DFT results

Sc2W5B7 (space group Cmcm), (130) surface by r2SCAN meta-GGA -> workfunction 4.25 eV
CuSbSc(101̄0) (space group P6₃mc) by DFT (PBEsol) -> workfunction 3.53 eV
As₂Hf₃(001) (space group Pnma) by r2SCAN meta-GGA -> workfunction 3.74 eV
OsSi2 (space group C2/m), (11-1) surface by r2SCAN meta-GGA -> workfunction 4.94 eV
RuTcV₆(116) (space group I4/mmm) by r2SCAN meta-GGA -> workfunction 4.36 eV
B₃Co₄Pt(102) (space group I4/mcm) by r2SCAN meta-GGA -> workfunction 4.91 eV
CeNi3 (space group P63/mmc), (10-10) surface, no spin by r²SCAN+rVV10 -> workfunction 3.05 eV
LuZrGa4 (space group I-4m2), (118) surface by r2SCAN meta-GGA -> workfunction 4.00 eV
FeRh₂Sc(331) (space group Fm3̄m) by r2SCAN meta-GGA -> workfunction 3.73 eV
LiOs₄Ta₃(111) (space group I4₁/amd) by r2SCAN meta-GGA -> workfunction 4.24 eV
C₄Sc₅Zr(001) (space group C2/m) by r2SCAN meta-GGA -> workfunction 2.88 eV
CoY(0001) (space group R3̄m) by r2SCAN meta-GGA -> workfunction 2.95 eV
Y3Cd2Ga4Si2 (space group P-3m1), (0001) surface by r2SCAN meta-GGA -> workfunction 3.89 eV
SnTi₃(110) (space group Fm3̄m) by r2SCAN meta-GGA -> workfunction 4.13 eV
AuHgMn(111) (space group P4/nmm) by r2SCAN meta-GGA -> workfunction 4.26 eV
Hf2GaGe2Te (space group Cmcm), (010) surface by r²SCAN+rVV10 -> workfunction 4.91 eV
IrTh(111) (space group Cmcm) by r2SCAN meta-GGA -> workfunction 3.36 eV
O₂Sc₂W₅(001) (space group I4/mmm) by r²SCAN+rVV10 -> workfunction 2.04 eV
Hf4ReMnIr2 (space group R-3m), (10-11) surface, no spin by r2SCAN meta-GGA -> workfunction 3.57 eV
BCZr₄(110) (space group Imma) by r2SCAN meta-GGA -> workfunction 3.60 eV
Ca₂Pd₆Si(0001) (space group R3̄m) by DFT-LDA -> workfunction 4.82 eV
OTi₃(0001) (space group P6₃/mmc) by r2SCAN meta-GGA -> workfunction 4.50 eV
Sc2ZrGe5Se (space group Pmmn), (001) surface by r2SCAN meta-GGA -> workfunction 4.93 eV
ScInTe2 (space group R-3m), (10-14) surface by r²SCAN+rVV10 -> workfunction 3.57 eV
KZr2Nb2Ge2O (space group P4/nmm), (001) surface by r2SCAN meta-GGA -> workfunction 1.50 eV
Ti5N4 (space group I4/m), (001) surface by DFT (PBEsol) -> workfunction 3.06 eV
Pr3Nd2Ge3 (space group P63/mcm), (11-22) surface by r2SCAN meta-GGA -> workfunction 3.17 eV
NdNiSc(101) (space group Pnma), spin polarization neglected by r²SCAN+rVV10 -> workfunction 2.92 eV
N₂NbY(101̄2) (space group P6₃/mmc) by r2SCAN meta-GGA -> workfunction 3.47 eV
A15 IrNb₃(211) by r2SCAN meta-GGA -> workfunction 4.00 eV
HfCr2 (space group Fd-3m), (331) surface by r2SCAN meta-GGA -> workfunction 3.74 eV
Bi₃Ir₃O₁₁(100) (space group Pn3̄) by r2SCAN meta-GGA -> workfunction 4.57 eV